Task: estimate the MACE-MPA-0 (machine-learned potential) result for MgMnNi2N in P4/mmm.
Answer: lowest optical phonon at the zone centre (negative if imaginary) 82.93 cm⁻¹

Task: estimate the PET-OMat-S (machine-learned potential) result for PtNi5Si6 in Pmm2 (remark: doubtful).
Answer: lowest optical phonon at the zone centre (negative if imaginary) 71.25 cm⁻¹

Q: What does PET-OMat-S (machine-learned potential) give for MgYPd in P63/mmc, #194?
A: The lowest optical phonon at the zone centre (negative if imaginary) is 36.42 cm⁻¹.

Task: estimate the MACE-MPA-0 (machine-learned potential) result for Mg4STe3 in R3m, #160.
Answer: lowest optical phonon at the zone centre (negative if imaginary) 29.84 cm⁻¹

Q: What does PET-MAD-S 1.6 (machine-learned potential) give for cubic LuCu5?
A: The lowest optical phonon at the zone centre (negative if imaginary) is 101.7 cm⁻¹.

Q: What does PET-OMat-S (machine-learned potential) give for Fe2Co3Al in C2/m?
A: The lowest optical phonon at the zone centre (negative if imaginary) is 133.6 cm⁻¹.

Task: estimate the DFT-PBEsol result for RaSr2Hg6As6 in P-31m.
Answer: lowest optical phonon at the zone centre (negative if imaginary) 34.00 cm⁻¹

Task: estimate the PET-OMat-S (machine-learned potential) result for ScTiCu2 in P4/mmm, #123.
Answer: lowest optical phonon at the zone centre (negative if imaginary) 130.5 cm⁻¹

Q: What does PET-OMat-S (machine-learned potential) give for BaIrBi2 in Cmcm, #63?
A: The lowest optical phonon at the zone centre (negative if imaginary) is 13.94 cm⁻¹.

Q: What does PET-OMat-S (machine-learned potential) give for Mn2Ru2PdPt5Ni6 in Fmm2, #42?
A: The lowest optical phonon at the zone centre (negative if imaginary) is 60.27 cm⁻¹.

Q: What does rVV10 give for LaVMnP2 in I-4m2, #119 (remark: doubtful)?
A: The lowest optical phonon at the zone centre (negative if imaginary) is 103.8 cm⁻¹.

Q: What does HSE06+D3(BJ) give for C8H6Te2 in P21/c, #14?
A: The lowest optical phonon at the zone centre (negative if imaginary) is 30.38 cm⁻¹.

Task: estimate the MACE-MPA-0 (machine-learned potential) result for In3GaP2Sb2 in Pm, #6.
Answer: lowest optical phonon at the zone centre (negative if imaginary) 33.45 cm⁻¹

Task: estimate the PET-OMat-S (machine-learned potential) result for Hg3ZnSe2Te2 in R3m.
Answer: lowest optical phonon at the zone centre (negative if imaginary) 16.99 cm⁻¹

Task: estimate the DFT-PBEsol result for Pd6Au5In in P2/m, #10.
Answer: lowest optical phonon at the zone centre (negative if imaginary) 44.72 cm⁻¹

Q: What does DFT (LDA) give for CH4 in I-43m, #217 (1 GPa) (remark: doubtful: the pseudopotential, basis or grid may have caused an error)?
A: The lowest optical phonon at the zone centre (negative if imaginary) is 256.6 cm⁻¹.

Q: What does SevenNet-0 (machine-learned potential) give for Pd5Ag2Te in I4mm, #107?
A: The lowest optical phonon at the zone centre (negative if imaginary) is 23.16 cm⁻¹.

Q: What does EAM (force field) give for FePd5 in P4/mmm?
A: The lowest optical phonon at the zone centre (negative if imaginary) is 71.69 cm⁻¹.

Q: What does DFT-PBEsol give for Hf3AlP in Cmcm, #63?
A: The lowest optical phonon at the zone centre (negative if imaginary) is 63.18 cm⁻¹.

Task: estimate the PET-OMat-S+D3(BJ) (machine-learned potential) result for ScAuV2O7 in C2, #5.
Answer: lowest optical phonon at the zone centre (negative if imaginary) 80.24 cm⁻¹

Task: estimate the rev-vdW-DF2 result for AsSeCl in P21/m, #11.
Answer: lowest optical phonon at the zone centre (negative if imaginary) 65.36 cm⁻¹, onset of strong absorption (10 per μm) 2.087 eV, reflectance at 589 nm 38.47 %, refractive index at 589 nm 4.208, extinction coefficient at 589 nm 0.482 and refractive index at 193 nm 0.648

Q: What does PET-MAD-S 1.6 (machine-learned potential) give for RbMgNaTe2 in I-4m2?
A: The lowest optical phonon at the zone centre (negative if imaginary) is 42.31 cm⁻¹.

Q: What does DFT-PBEsol give for AgHf2N3 in P-3m1, #164?
A: The lowest optical phonon at the zone centre (negative if imaginary) is -61.54 cm⁻¹.

Task: estimate the DFT-PBEsol result for CsScS2 in R-3m.
Answer: lowest optical phonon at the zone centre (negative if imaginary) 73.22 cm⁻¹

Q: What does DFT-PBEsol give for ScZr4In in Cmmm, #65?
A: The lowest optical phonon at the zone centre (negative if imaginary) is 99.03 cm⁻¹.

Q: What does DFT-r2SCAN give for MnPtPd2 in P4/mmm, #123?
A: The lowest optical phonon at the zone centre (negative if imaginary) is 127.8 cm⁻¹.

Q: What does SevenNet-l3i5 (machine-learned potential) give for Ag3AuSe2 in R32?
A: The lowest optical phonon at the zone centre (negative if imaginary) is 32.85 cm⁻¹.

Task: estimate the DFT-PBEsol result for KTlCdSnSe4 in I222, #23.
Answer: lowest optical phonon at the zone centre (negative if imaginary) 27.72 cm⁻¹, mean electronic relative permittivity 8.360 and long-wavelength refractive index (mean over directions) 2.891

Task: estimate the PET-OMat-S (machine-learned potential) result for Hg4Sn4S2Te5Se in P2/m, #10.
Answer: lowest optical phonon at the zone centre (negative if imaginary) -56.74 cm⁻¹

Q: What does PET-OMat-S (machine-learned potential) give for Pt5Mn in P4/mmm, #123 (remark: not the ground state)?
A: The lowest optical phonon at the zone centre (negative if imaginary) is 49.18 cm⁻¹.

Task: estimate the DFT-PBEsol result for AgCu3Bi3 in I4mm.
Answer: lowest optical phonon at the zone centre (negative if imaginary) 10.58 cm⁻¹

Q: What does SevenNet-l3i5 (machine-learned potential) give for Co3Cu5 in P4mm, #99?
A: The lowest optical phonon at the zone centre (negative if imaginary) is 122.1 cm⁻¹.